Computed values

Compound & Space group & System & Method & Remark & Result \\
\hline
corundum (Al2O3) & - & Y dopant on an Al site, ground-state configuration in each charge state & HSE06 & not checked against measurements & relaxation volume ΔV_rel of the +1 charge state, Fermi energy at the valence band edge 14.3 Å3; trace of the relaxation volume tensor for q = +1, E_F at the CBM 22.5 Å3 \\
HfSiO4 & I41/amd & F on O's site next to a vacancy of O, in its lowest form at each charge & r2SCAN & not checked against measurements & relaxation volume ΔV_rel of the +3 charge state, Fermi energy at the valence band edge 4.9 Å3; trace of the relaxation volume tensor for q = +3, E_F at the CBM 16.8 Å3; strain derivative of the defect formation energy, dE_f/dε, for biaxial tension in the (001) plane, q = +3, E_F at the VBM -98 meV/%; lowest slope of formation energy vs. tensile strain among defect orientations, uniaxial stress along [100], charge +3, Fermi level at the valence band maximum -85 meV/%; max. dE_f/dε over orientations (uniaxial stress ∥ [100], tensile ε > 0, q = +3, E_F = E_VBM) -8 meV/% \\
MnP-type NiSi & - & Zr dopant on a Ni site & PBEsol & not checked against measurements & relaxation volume 15.4 Å3; dE_f/dε for biaxial strain in the (001) plane, tension positive -155 meV/%; strain derivative of the defect formation energy under uniaxial tension along [100] -51 meV/% \\
Ir & Fm-3m & O in an interstitial position, lowest-energy site, O coordinated by 4 Ir & r2SCAN & rough, from a coarse k-mesh & relaxation volume 12.1 Å3 \\
low quartz (SiO2) & - & defect pair of an As dopant on a Si site and a F dopant on an O site, ground-state configuration in each charge state & HSE06 & not checked against measurements & Ω_rel at q = 0 25.5 Å3; biaxial strain coefficient of the formation energy, (001) plane, tensile strain positive, charge state q = 0 -101 meV/%; strain sensitivity of the defect formation energy under [100] uniaxial tensile stress, signed minimum over orientations (q = 0) -64 meV/%; maximum ∂E_form/∂ε over orientations, uniaxial tension along [100] with lateral relaxation, charge state 0 -25 meV/% \\
Cu & Fm-3m & interstitial C, in the lowest form on its migration path & RPBE & the same calculation in PBEsol missed its lab check & relaxation volume 9.6 Å3 \\
w-AlN & - & defect pair of a Hf dopant on an Al site and an O dopant on a N site, ground-state configuration in each charge state & HSE06 & not checked against measurements & Ω_rel at q = 0 12.0 Å3; biaxial strain coefficient of the formation energy, (001) plane, tensile strain positive, charge state q = 0 -211 meV/%; strain sensitivity of the defect formation energy under [100] uniaxial tensile stress, signed minimum over orientations (q = 0) -76 meV/%; maximum ∂E_form/∂ε over orientations, uniaxial tension along [100] with lateral relaxation, charge state 0 -74 meV/% \\
Ru2Al3 & I4/mmm & Ti dopant on an Al site, Wyckoff position 4e (Al) & r2SCAN & - & point-defect relaxation volume from a 245-site supercell calculation 2.9 Å3; distance from the point-defect atom to the closest ruthenium atom 2.51 angstrom; Bader charge of the Ti defect atom 1.37 e \\
diamond cubic Si & Fd-3m & Sn on Si's site next to a vacancy of Si, in the lowest form on its migration path & HSE06 & the same calculation in r2SCAN missed its lab check & relaxation volume ΔV_rel of the -1 charge state, Fermi energy at the valence band edge -11.6 Å3; trace of the relaxation volume tensor for q = -1, E_F at the CBM -8.7 Å3 \\
4H-SiC & P6_3mc & As in an interstitial position, in the lowest-energy configuration along its migration path & HSE06 & a rival form or path lies close; not checked against measurements & relaxation volume ΔV_rel of the +1 charge state, Fermi energy at the valence band edge 27.7 Å3; trace of the relaxation volume tensor for q = +1, E_F at the CBM 28.1 Å3 \\
monoclinic HfO2 & - & Mn dopant on a Hf site, ground-state configuration in each charge state & r2SCAN & not checked against measurements & relaxation volume ΔV_rel of the -1 charge state, Fermi energy at the valence band edge 0.2 Å3; trace of the relaxation volume tensor for q = -1, E_F at the CBM -0.6 Å3 \\
A-La2O3 & - & Si in an interstitial position, in the lowest-energy configuration along its migration path & r2SCAN & a rival form or path lies close; not checked against measurements & Ω_rel at q = 0 31.2 Å3 \\
NiSi2 & Fm-3m & Ir dopant on a Ni site & r2SCAN & not checked against measurements & relaxation volume 6.0 Å3; dE_f/dε for biaxial strain in the (001) plane, tension positive -37 meV/%; strain derivative of the defect formation energy under uniaxial tension along [100] -11 meV/% \\
W & Im-3m & Re substitutional & r2SCAN & the same calculation in PBEsol missed its lab check & relaxation volume -1.1 Å3; dE_f/dε for biaxial strain in the (110) plane, tension positive 26 meV/%; strain derivative of the defect formation energy under uniaxial tension along [100] 10 meV/% \\
CuAu-I ordered In0.5Ga0.5As & - & defect pair of a Si dopant on an In site and a vacancy on the Ga sublattice, atomically ordered alloy, global-minimum geometry for each charge state q & HSE06 & not checked against measurements & relaxation volume ΔV_rel of the -2 charge state, Fermi energy at the valence band edge -29.4 Å3; trace of the relaxation volume tensor for q = -2, E_F at the CBM -62.7 Å3; strain derivative of the defect formation energy, dE_f/dε, for biaxial tension in the (001) plane, q = -2, E_F at the VBM 157 meV/%; formation energy change per unit tensile strain under uniaxial stress along [100] (tetragonal axes), lowest value over orientations, q = -2, E_F at the valence band maximum 76 meV/%; formation energy change per unit tensile strain under uniaxial stress along [100] (tetragonal axes), highest value over orientations, q = -2, E_F at the valence band maximum 77 meV/% \\
hcp Co & P63/mmc & Ge on Co's site & RPBE & this method missed its lab check & relaxation volume 2.2 Å3; dE_f/dε for biaxial strain in the (001) plane, tension positive -38 meV/%; strain derivative of the defect formation energy under uniaxial tension along [100] -11 meV/% \\
θ-TaN & - & Ag dopant on a Ta site & r2SCAN & not checked against measurements & relaxation volume 2.5 Å3; dE_f/dε for biaxial strain in the (001) plane, tension positive -183 meV/%; strain derivative of the defect formation energy under uniaxial tension along [100] -65 meV/% \\
zinc-blende GaAs & F-43m & As on Ga's site, in its lowest form at each charge & HSE06 & - & relaxation volume ΔV_rel of the +2 charge state, Fermi energy at the valence band edge 6.7 Å3; trace of the relaxation volume tensor for q = +2, E_F at the CBM 44.2 Å3; strain derivative of the defect formation energy, dE_f/dε, for biaxial tension in the (001) plane, q = +2, E_F at the VBM -35 meV/%; strain sensitivity of the charged-state formation energy at the VBM, q = +2, uniaxial tensile stress along [110], signed per unit tensile strain -17 meV/% \\
B2 NiAl & - & Mg dopant on a Ni site & RPBE & not checked against measurements & relaxation volume 9.9 Å3; dE_f/dε for biaxial strain in the (001) plane, tension positive -63 meV/%; strain derivative of the defect formation energy under uniaxial tension along [100] -19 meV/% \\
InGaZnO4 & P2/m & interstitial O next to interstitial O, with its cations ordered, in its lowest form at each charge & DD-r²SCAN & not checked against measurements & relaxation volume ΔV_rel of the -2 charge state, Fermi energy at the valence band edge 14.7 Å3; trace of the relaxation volume tensor for q = -2, E_F at the CBM 7.4 Å3; strain derivative of the defect formation energy, dE_f/dε, for biaxial tension in the (001) plane, q = -2, E_F at the VBM -337 meV/%; strain sensitivity of the charged-state formation energy at the VBM, q = -2, uniaxial tensile stress along [100], signed per unit tensile strain -100 meV/% \\
ordered Hf0.5Zr0.5O2 & Pc & defect pair of a Ti dopant on a Hf site and H in an interstitial position, atomically ordered alloy, global-minimum geometry for each charge state q & HSE06 & not checked against measurements & Ω_rel at q = 0 -0.3 Å3 \\
W5Si3 & I4/mcm & off-center substitutional O at the Si site, Si 4a site & r2SCAN & - & point-defect relaxation volume from a 192-site supercell calculation 0.4 Å3; distance from the point-defect atom to the closest tungsten atom 2.00 angstrom; off-center displacement of the O defect atom 1.16 angstrom; Bader charge of the O defect atom -1.22 e \\
CoSi & P2_13 & Sn dopant on a Si site & r2SCAN & - & point-defect relaxation volume from a 216-site supercell calculation 10.1 Å3; distance from the point-defect atom to the closest cobalt atom 2.42 angstrom; Bader charge of the Sn defect atom 0.58 e \\
β-Ga2O3 & C2/m & Sr dopant on a Ga site, ground-state configuration in each charge state & DD-r²SCAN & not checked against measurements & relaxation volume ΔV_rel of the -1 charge state, Fermi energy at the valence band edge 17.7 Å3; trace of the relaxation volume tensor for q = -1, E_F at the CBM 10.5 Å3; strain derivative of the defect formation energy, dE_f/dε, for biaxial tension in the (001) plane, q = -1, E_F at the VBM -357 meV/%; strain sensitivity of the charged-state formation energy at the VBM, q = -1, uniaxial tensile stress along [100], signed per unit tensile strain -70 meV/% \\
RuSi & Pm-3m & Cl bound to the Ru vacancy, Cl coordinated by 6 Si and 2 Ru & r2SCAN & rough, from a coarse k-mesh & relaxation volume 9.7 Å3 \\
bixbyite In2O3 & - & defect pair of interstitial O and interstitial O, ground-state configuration in each charge state & DD-r²SCAN & the pair may not be bound; not checked against measurements & relaxation volume ΔV_rel of the +2 charge state, Fermi energy at the valence band edge 17.3 Å3; trace of the relaxation volume tensor for q = +2, E_F at the CBM 28.6 Å3; lowest (most negative or least positive) strain derivative of the formation energy among defect orientations, (001) biaxial tension, charge state +2, Fermi level at the valence band maximum -251 meV/%; maximum dE_f/dε over defect orientations for biaxial tensile strain in the (001) plane, q = +2, E_F at the VBM -113 meV/%; lowest slope of formation energy vs. tensile strain among defect orientations, uniaxial stress along [110], charge +2, Fermi level at the valence band maximum -131 meV/%; max. dE_f/dε over orientations (uniaxial stress ∥ [110], tensile ε > 0, q = +2, E_F = E_VBM) -5 meV/% \\
Ti2CN & I4_1/amd & H bound to the C vacancy, H with 6 NN Ti, one host atom moved: N_N → N_C & r2SCAN & rough, from a coarse k-mesh & relaxation volume 0.1 Å3 \\
wurtzite BeO & P6_3mc & vacancy on the Be sublattice, ground-state configuration in each charge state & HSE06 & not checked against measurements & relaxation volume ΔV_rel of the -2 charge state, Fermi energy at the valence band edge 5.5 Å3; trace of the relaxation volume tensor for q = -2, E_F at the CBM -10.5 Å3; strain derivative of the defect formation energy, dE_f/dε, for biaxial tension in the (001) plane, q = -2, E_F at the VBM -250 meV/%; strain sensitivity of the charged-state formation energy at the VBM, q = -2, uniaxial tensile stress along [100], signed per unit tensile strain -94 meV/% \\
cubic diamond (C) & - & defect pair of a Ge substitutional and an O substitutional, ground-state configuration in each charge state & r2SCAN & - & relaxation volume ΔV_rel of the -1 charge state, Fermi energy at the valence band edge 14.3 Å3; trace of the relaxation volume tensor for q = -1, E_F at the CBM 13.5 Å3; lowest (most negative or least positive) strain derivative of the formation energy among defect orientations, (001) biaxial tension, charge state -1, Fermi level at the valence band maximum -796 meV/%; maximum dE_f/dε over defect orientations for biaxial tensile strain in the (001) plane, q = -1, E_F at the VBM -595 meV/%; lowest slope of formation energy vs. tensile strain among defect orientations, uniaxial stress along [110], charge -1, Fermi level at the valence band maximum -582 meV/%; max. dE_f/dε over orientations (uniaxial stress ∥ [110], tensile ε > 0, q = -1, E_F = E_VBM) -69 meV/% \\
Ta & Im-3m & H bound to a monovacancy, H at a site neighboring 5 Ta & r2SCAN & rough, from a coarse k-mesh & relaxation volume -6.5 Å3 \\
OsAl & Pm-3m & H bound to the Al vacancy, H adjacent to 1 Os and 3 Al, one Os_Al antisite formed by Os vacating its own site & r2SCAN & rough, from a coarse k-mesh & relaxation volume 0.3 Å3 \\
monoclinic ZrO2 & P21/c & W on Zr's site, in its lowest form at each charge & r2SCAN & not checked against measurements & Ω_rel at q = 0 -3.3 Å3 \\